Calculated properties

LiGaS2 (Pna21), (120) surface by r²SCAN -> E_surf 0.56 J/m^2